r2SCAN predicts that YbSiO3 (Pm-3m) has an interband ε2 at 0.5 eV of 0.54, an interband ε2 at 0.75 eV of 0.26, an interband ε2 at 1 eV of 0.19, an interband ε2 at 1.25 eV of 0.33, an interband ε2 at 1.5 eV of 0.88 and an interband ε2 at 2 eV of 0.97. r2SCAN+rVV10 gives the francium thallium sulfide FrTlS (Pnma) a density of states effective mass for electrons of 0.75 m_0, an electron effective density of states (Nc) at 300 K of 1.6e+19 cm⁻³, a spacing of the two lowest CBs of 0.00 eV, a hole mass of 3.0 m_0, a density-of-states mass md* for holes of 4.8 m_0 and a valence-band effective DOS at 300 K of 2.6e+20 cm⁻³.